Computed values

Pb2HfZrO6 in P4mm (2 + 2 superlattice) was studied in DFT (PBEsol), where its theoretical density equals 9.114 g/cm3, its average nearest-neighbor distance ⟨d_NN⟩ equals 2.134 Å, its a equals 4.107 Å, its c-axis length equals 16.86 Å, its average nearest-neighbor distance around Hf (CN = 6) equals 2.077 Å and its average nearest-neighbor distance around Zr (CN = 6) equals 2.092 Å.
Within PBE+D3(BJ), a sheet of HfSe2 (two layers, turned 180°, Se over Hf) is found to have an a of 3.634 Å, an average nearest-neighbor distance ⟨d_NN⟩ of 2.691 Å, a z_max − z_min of the atomic positions of 9.808 Å and a centre-to-centre interlayer spacing of 6.436 Å.
Within hybrid DFT (HSE06), a sheet of CdI2 is found to have a theoretical min. direct gap of 3.657 eV.
Within PBE+D3(BJ), ZrSnSe2S2 in Pm (1 + 1 superlattice) is found to have a theoretical density of 4.971 g/cm3, an average nearest-neighbor distance ⟨d_NN⟩ of 2.584 Å, an a of 5.941 Å, a unit-cell parameter b of 3.701 Å, a c-axis length of 6.565 Å and an angle β between the conventional lattice vectors a and c of 91.42 °.
Within Stillinger-Weber (force field), Cd2ZnHgS2Se2 in P3m1 (3 + 3 superlattice) is found to have a cell volume per atom of 25.1 Å³ per atom.
A 2D slab of WSeTe (two layers, parallel, Te over Se) was studied in PW91 (remark: doubtful), where its E_vac − E_CBM equals 4.39 eV.
A 2D slab of Bi2SSe2 was studied in HSE06+D3(BJ), where its theoretical min. direct gap equals 1.791 eV.
Within HSEsol, a 2D slab of BiSbSe2Te (two layers, parallel, Se over Sb) is found to have a theoretical band-gap energy of 1.03 eV.
Within r2SCAN+rVV10, a sheet of MoS2 is found to have a valence band maximum below the vacuum level of 6.14 eV.
cubic LaAlO3 was studied in SevenNet-l3i5 (machine-learned potential), where its formation enthalpy equals -3.31 eV atom⁻¹. When LaAlO3 (perovskite, R-3c) is measured, the formation enthalpy is -1801.6 kJ/mol (298 K).
Within PET-OMat-S (machine-learned potential), GaAlBi2 in P3m1 is found to have a formation enthalpy of 0.08 eV atom⁻¹.
WFe2Al in Fm-3m was studied in DFT (PBEsol), where its cell volume per atom equals 12.1 Å³ per atom.
Zn4TeSeS2 in Cm (1 + 1 superlattice) was studied in SevenNet-l3i5 (machine-learned potential), where its cell volume per atom equals 23.4 Å³ per atom.
TaSnC2 in P6_3mc was studied in PET-MAD-S 1.6 (machine-learned potential), where its compression modulus equals 172 GPa.
Within DFT (r2SCAN), CdNiS2 in P3m1 is found to have a theoretical band-gap energy of 0.00 eV.
Within revTPSS, a 2D slab of C (two layers, parallel, C over a hollow) is found to have a theoretical band-gap energy of 0.00 eV.